Task: estimate the r2SCAN+D4 result for C$_6$H$_8$N$_{10}$ (#14).
Answer: density 1.59 g/cm³ and energy above competing phases 41 meV/atom

Task: estimate the DFT (r2SCAN) result for Li4Ca2MgSi2N6 (C2/m).
Answer: density 2.82 g/cm³, energy above competing phases -12 meV/atom and cohesive energy 4.49 eV/atom

Task: estimate the r2SCAN+rVV10 result for NaTi4Te8 (R-3m).
Answer: formation energy -0.86 eV/atom

Q: What does DFT (r2SCAN) give for Al$_3$IrZr$_2$ (#166)?
A: The density is 7.41 g/cm³, the energy above competing phases is 20 meV/atom, the cohesive energy is 5.71 eV/atom and the states at Fermi level is 0.51 per eV per atom.

Task: estimate the HSE06+D3 result for Cu2Ga2Te3S (C2).
Answer: magnetic moment 0.00 μB/atom

Q: What does DFT (r2SCAN) give for AlMoFe$_2$ (#225)?
A: The formation energy is -0.11 eV/atom.

Task: estimate the DFT (r2SCAN) result for the VTiO$_3$ (11-20) surface (#161).
Answer: ionization potential 4.27 eV

Task: estimate the DFT (r2SCAN) result for MnW$_3$B$_3$ (#63) (remark: the magnetic order is undecided).
Answer: magnetic moment 0.27 μB/atom

Q: What does DFT (r2SCAN) give for Ga$_9$Ni$_{13}$ (#12)?
A: The formation energy is -0.38 eV/atom.

Task: estimate the r2SCAN+rVV10 result for InScTe$_3$ (#160).
Answer: bulk modulus 30 GPa

Q: What does r2SCANh give for NiAg$_3$F$_6$ (#14)?
A: The largest atomic moment is 1.67 μB, the magnetisation is 0.09 T and the lead of parallel spins over the best other order is 0.0 meV per magnetic atom.

Q: What does r2SCAN+rVV10 give for the C$_{18}$H$_{10}$O$_3$NSF$_5$ (001) surface (#4)?
A: The ionization potential is 5.58 eV.

Task: estimate the DFT (r2SCAN) result for GaV3O9 (C2/c).
Answer: density 3.12 g/cm³, energy above competing phases 5 meV/atom and cohesive energy 5.67 eV/atom

Q: What does DFT (r2SCAN) give for Cd$_2$SiTe$_4$ (#121) (temperature: 300, doping: 20)?
A: The complexity factor with 10²⁰ electrons per cm³ at 300 K is 2.1, the ratio of the best axis's peak power factor with electrons at 300 K to the worst axis's at that doping is 5.5, the complexity factor with 10²⁰ holes per cm³ at 300 K is 2.0 and the ratio of the best axis's peak power factor with holes at 300 K to the worst axis's at that doping is 1.2.

Task: estimate the DFT (r2SCAN) result for Co$_9$Ge$_4$B$_2$ (#121).
Answer: largest atomic moment 0.94 μB, magnetisation 0.50 T, size of the spin polarisation at Fermi level 14 % and lead of parallel spins over the best other order 20 meV per magnetic atom

Task: estimate the r2SCAN+rVV10 result for MnAgNaTe$_2$ (#156).
Answer: density 5.44 g/cm³, energy above competing phases 6 meV/atom and cohesive energy 3.15 eV/atom